rMS-RPBEl gives Al substituting for Ta (site 1 of 2) in 4Hb-TaS2 (space group P63/mmc) (1 in 12) a density of states N(E) averaged over approximately EF ± 0.4 eV of 0.476 states/eV per atom.
PBEsol gives the (100) face of Pt₈PdAl₂ (space group C2/m, No. 12) (film thickness 13.3 Å) a density of states N(E) averaged over approximately EF ± 0.2 eV of 0.782 states/eV per atom.
N12 predicts that Zn_V⁰ in VRu₂Zn (space group Fm3̄m, No. 225) (32-atom cell, μi = μi(pure element)) (remark: doubtful: it includes the strain energy of another functional's geometry) has an E_f of 1.14 eV.
r²SCAN gives Zn substituting for Al in Pt3Al (space group P4/mbm) (12.5% Zn) (remark: doubtful: the k-mesh, or the interpolation on it, may be too coarse) a density of states N(E) averaged over approximately EF ± 0.4 eV of 0.537 states/eV per atom.
r²SCAN predicts that v_O⁰ (site 8 of 8) in ZrTiGe₂O₈ (space group Cm, No. 8) (36-atom cell, μi = μi(pure element)) (remark: doubtful: it includes the strain energy of another functional's geometry) has an E_f of 5.75 eV.
r²SCAN gives Pb₂CdSe₂Te (space group Immm, No. 71) a cell parameter a of 4.340 Å, a lattice parameter b of 6.145 Å and a cell parameter along the c axis of 13.00 Å.
r²SCAN predicts that Te substituting for Sb in Cu3SbS4 (space group Pmn21) (1 in 4) has an energy of substitution of 0.97 eV.
PBEsol+DMFT predicts that Ti₄CrCN₄ (space group R3m, No. 160) has a maximum PM-phase persistent d-shell moment of 2.450 Bohr magnetons and a largest instantaneous d-shell magnetic moment of 2.782 Bohr magnetons.